First-principles data

Formula; Case; Functional; Remark; Result
amorphous InGaZnO_x (In/Ga/Zn molar ratio 2/1/2); nearest metal to an H on metal at interstitial H (charge -1); r²SCAN; "such values missed their lab check, which had only other elements; a learned potential made the glass; some sites aren't minima in HSE06; some sites include a lasting rearrangement of the glass; most sites probably have a lower form"; "mean absolute nuclear quadrupole coupling constant C_Q of indium-115 across 4 sites where that atom is indium 198 MHz; minimum magnitude of the ¹¹⁵In quadrupolar coupling constant C_Q over 4 In sites 119 MHz; max abs(C_Q) for ¹¹⁵In over 4 sites where that atom is In 335 MHz; 1σ scatter of absolute ¹¹⁵In C_Q values over 4 sites occupied by In 95 MHz"
amorphous InGaZnO_x (In/Ga/Zn molar ratio 3/1/1); metal atom (of those within 4 Å) whose 1s level changes most at an O vacancy (charge +2); r²SCAN; "such values missed their lab check, which had only other elements; a learned potential made the glass; some sites aren't minima in HSE06; some sites include a lasting rearrangement of the glass"; "mean absolute nuclear quadrupole coupling constant C_Q of indium-115 across 10 sites where that atom is indium 300 MHz; minimum magnitude of the ¹¹⁵In quadrupolar coupling constant C_Q over 10 In sites 117 MHz; max abs(C_Q) for ¹¹⁵In over 10 sites where that atom is In 645 MHz; 1σ scatter of absolute ¹¹⁵In C_Q values over 10 sites occupied by In 147 MHz; unsigned ¹¹⁵In QCC (C_Q), avg. of the 3 sites with In–O CN of 4 409 MHz; unsigned ¹¹⁵In QCC (C_Q), avg. of the 7 sites with In–O CN of 5 253 MHz"
InGaZnO₄ (amorphous, low density, 5.24 g/cm³); metal with a share of the trapped electrons at an O vacancy (charge 0); HSE06 on r²SCAN geometries; "such values missed their lab check, which had only other elements; a learned potential made the glass; some sites include a lasting rearrangement of the glass"; "mean absolute nuclear quadrupole coupling constant C_Q of indium-115 across 19 sites where that atom is indium 349 MHz; minimum magnitude of the ¹¹⁵In quadrupolar coupling constant C_Q over 19 In sites 188 MHz; max abs(C_Q) for ¹¹⁵In over 19 sites where that atom is In 551 MHz; 1σ scatter of absolute ¹¹⁵In C_Q values over 19 sites occupied by In 88 MHz; unsigned ¹¹⁵In QCC (C_Q), avg. of the 9 sites with In–O CN of 3 381 MHz; unsigned ¹¹⁵In QCC (C_Q), avg. of the 9 sites with In–O CN of 4 295 MHz"
amorphous In-Ga-Zn oxide (In:Ga:Zn = 4:2:3); "nearest metal to an H on metal at an O vacancy holding one H (charge -1; with two electrons trapped on metals)"; r²SCAN; "such values missed their lab check, which had only other elements; a learned potential made the glass; most sites may ionize in a larger cell; some sites include a lasting rearrangement of the glass; most sites are probably less stable than at charge +1"; "mean absolute nuclear quadrupole coupling constant C_Q of indium-115 across 5 sites where that atom is indium 209 MHz; minimum magnitude of the ¹¹⁵In quadrupolar coupling constant C_Q over 5 In sites 153 MHz; max abs(C_Q) for ¹¹⁵In over 5 sites where that atom is In 302 MHz; 1σ scatter of absolute ¹¹⁵In C_Q values over 5 sites occupied by In 58 MHz"
amorphous InGaZnO_x (In/Ga/Zn molar ratio 1/3/2); "metal with a share of the trapped electrons at an O vacancy holding one H (charge -1; with two electrons trapped on metals)"; r²SCAN; "such values missed their lab check, which had only other elements; a learned potential made the glass; some sites may ionize in a larger cell; some sites include a lasting rearrangement of the glass; most sites are probably less stable than at charge +1"; "mean absolute nuclear quadrupole coupling constant C_Q of indium-115 across 10 sites where that atom is indium 339 MHz; minimum magnitude of the ¹¹⁵In quadrupolar coupling constant C_Q over 10 In sites 158 MHz; max abs(C_Q) for ¹¹⁵In over 10 sites where that atom is In 522 MHz; 1σ scatter of absolute ¹¹⁵In C_Q values over 10 sites occupied by In 116 MHz; unsigned ¹¹⁵In QCC (C_Q), avg. of the 3 sites with In–O CN of 3 407 MHz; unsigned ¹¹⁵In QCC (C_Q), avg. of the 7 sites with In–O CN of 4 310 MHz"
amorphous ternary oxide containing indium and gallium in a mole ratio of 1 to 1; nearest metal to an H on metal at an O vacancy holding one H (charge +1); HSE06 on r²SCAN geometries; "such values missed their lab check, which had only other elements; a learned potential made the glass; some sites include a lasting rearrangement of the glass"; "mean absolute nuclear quadrupole coupling constant C_Q of indium-115 across 4 sites where that atom is indium 251 MHz; minimum magnitude of the ¹¹⁵In quadrupolar coupling constant C_Q over 4 In sites 212 MHz; max abs(C_Q) for ¹¹⁵In over 4 sites where that atom is In 298 MHz; 1σ scatter of absolute ¹¹⁵In C_Q values over 4 sites occupied by In 38 MHz"
amorphous In-Ga-Zn oxide (In:Ga:Zn = 5:1:6); "metal with a share of the trapped electrons at an O vacancy holding one H (charge -1; with two electrons trapped on metals)"; HSE06 on r²SCAN geometries; "such values missed their lab check, which had only other elements; a learned potential made the glass; most sites may ionize in a larger cell; some sites aren't minima in HSE06; some sites include a lasting rearrangement of the glass; most sites are probably less stable than at charge +1"; "mean absolute nuclear quadrupole coupling constant C_Q of indium-115 across 14 sites where that atom is indium 265 MHz; minimum magnitude of the ¹¹⁵In quadrupolar coupling constant C_Q over 14 In sites 94 MHz; max abs(C_Q) for ¹¹⁵In over 14 sites where that atom is In 392 MHz; 1σ scatter of absolute ¹¹⁵In C_Q values over 14 sites occupied by In 88 MHz; unsigned ¹¹⁵In QCC (C_Q), avg. of the 4 sites with In–O CN of 3 319 MHz; size of the quadrupole coupling C_Q of ¹¹⁵In (mean over the 4 sites where it's bonded to 3 O and 1 H) 317 MHz"
amorphous InGaZnO_x (In/Ga/Zn molar ratio 4/1/1); "nearest metal to an H on metal at an O vacancy holding one H (charge -1; with two electrons trapped on metals)"; r²SCAN; "such values missed their lab check, which had only other elements; a learned potential made the glass; most sites may ionize in a larger cell; some sites include a lasting rearrangement of the glass; most sites are probably less stable than at charge +1"; "mean absolute nuclear quadrupole coupling constant C_Q of indium-115 across 4 sites where that atom is indium 230 MHz; minimum magnitude of the ¹¹⁵In quadrupolar coupling constant C_Q over 4 In sites 113 MHz; max abs(C_Q) for ¹¹⁵In over 4 sites where that atom is In 389 MHz; 1σ scatter of absolute ¹¹⁵In C_Q values over 4 sites occupied by In 120 MHz"
amorphous InGaZnO_x (In/Ga/Zn molar ratio 2/1/1); "metal with a share of the trapped electrons at interstitial H (charge -1; with two electrons trapped on metals)"; LAK on r²SCAN geometries; "such values missed their lab check, which had only other elements; a learned potential made the glass; most sites may ionize in a larger cell; some sites aren't minima in HSE06; most sites include a lasting rearrangement of the glass; most sites are probably less stable than at charge +1"; unsigned ¹¹⁵In QCC (C_Q), avg. of the 7 sites with In–O CN of 5 248 MHz
amorphous In2O3; nearest metal to an H on metal at an O vacancy holding two H (charge 0); HSE06 on r²SCAN geometries; "such values missed their lab check, which had only other elements; a learned potential made the glass; some sites aren't minima in HSE06; some sites include a lasting rearrangement of the glass"; "mean absolute nuclear quadrupole coupling constant C_Q of indium-115 across 8 sites where that atom is indium 280 MHz; minimum magnitude of the ¹¹⁵In quadrupolar coupling constant C_Q over 8 In sites 146 MHz; max abs(C_Q) for ¹¹⁵In over 8 sites where that atom is In 489 MHz; 1σ scatter of absolute ¹¹⁵In C_Q values over 8 sites occupied by In 102 MHz"
amorphous InGaZnO_x (In/Ga/Zn molar ratio 3/1/2); metal with a share of the trapped electrons at an O vacancy (charge 0); LAK on r²SCAN geometries; "such values missed their lab check, which had only other elements; a learned potential made the glass; some sites may ionize in a larger cell; some sites include a lasting rearrangement of the glass"; unsigned ¹¹⁵In QCC (C_Q), avg. of the 7 sites with In–O CN of 5 156 MHz
amorphous InGaZnO_x (In/Ga/Zn molar ratio 10/1/1); metal atom (of those within 4 Å) whose 1s level changes most at interstitial H (charge +1); LAK on r²SCAN geometries; "such values missed their lab check, which had only other elements; a learned potential made the glass; some sites aren't minima in HSE06; some sites include a lasting rearrangement of the glass"; "mean absolute nuclear quadrupole coupling constant C_Q of indium-115 across 10 sites where that atom is indium 193 MHz; minimum magnitude of the ¹¹⁵In quadrupolar coupling constant C_Q over 10 In sites 72 MHz; max abs(C_Q) for ¹¹⁵In over 10 sites where that atom is In 285 MHz; 1σ scatter of absolute ¹¹⁵In C_Q values over 10 sites occupied by In 78 MHz; unsigned ¹¹⁵In QCC (C_Q), avg. of the 3 sites with In–O CN of 5 242 MHz; unsigned ¹¹⁵In QCC (C_Q), avg. of the 6 sites with In–O CN of 6 163 MHz"
amorphous ternary oxide containing indium and gallium in a mole ratio of 2 to 1; "metal with a share of the trapped electrons at an O vacancy holding one H (charge -1; with two electrons trapped on metals)"; HSE06 on r²SCAN geometries; "such values missed their lab check, which had only other elements; a learned potential made the glass; some sites may ionize in a larger cell; most sites are probably less stable than at charge +1"; "mean absolute nuclear quadrupole coupling constant C_Q of indium-115 across 5 sites where that atom is indium 322 MHz; minimum magnitude of the ¹¹⁵In quadrupolar coupling constant C_Q over 5 In sites 147 MHz; max abs(C_Q) for ¹¹⁵In over 5 sites where that atom is In 461 MHz; 1σ scatter of absolute ¹¹⁵In C_Q values over 5 sites occupied by In 115 MHz"